formula  symmetry  method  total (electronic + ionic) dielectric constant
GdCuO2  P63/mmc  DFT (PBEsol)  12.4
Ag6ClF3Mo2O7  P3m1  r2SCAN meta-GGA  11.1
K2O8RbTbV2  P-3m1  r2SCAN meta-GGA  10.4
BiNO4  Pcca  r2SCAN and r2SCAN+rVV10  29.7
AgMgO7P2  C2  r2SCAN and HSE06  9.6
Cs2F6MnNa  C2/m  r2SCAN+U and HSE06  6.5
Mg2MoN4Zn  I-42m  r2SCAN meta-GGA  11.6
In5P3S3  Pmm2  r2SCAN and r2SCAN+rVV10  11.6
Ba2F2Fe2OSe2  I4/mmm  r2SCAN and HSE06  15.2
AlBa2NbO6  Fm-3m  r2SCAN meta-GGA  28.0
AsCdInS  R3m  r2SCAN and r2SCAN+rVV10  12.1
O9P2Zr2  Cmce  r2SCAN meta-GGA  11.0